Calculated properties

r2SCAN predicts that cubic Ca2C (Fm-3m) has a ΔE_f of 0.19 eV atom⁻¹.

PBEsol gives Y2TaNbO8 (P2) an average nearest-neighbor distance at the 8-coordinate Y site of 2.349 angstrom.

PET-OMat-S (machine-learned potential) gives cubic Mg7Pd3 (Im-3m) a ΔE_f of -0.42 eV atom⁻¹.

vdW-DF2 predicts that trigonal Pt2V2Se7Te (P3m1) (antiferromagnetic order between adjacent (10-10) planes) has a magnetic moment of 0.00 μ_B/atom.